Computed values

Cu in Fm-3m, brittle cleavage along a (111) sheet of Mo solutes occupying Cu lattice sites, 4.52 Mo per nm² or 1 per 4 primitive cells of the plane, neutral cell, cut between atomic planes 2.06 Å apart, with Mo on the relaxed surface after cleaving by DFT (r2SCAN) → work function (of the face with Mo) 4.60 eV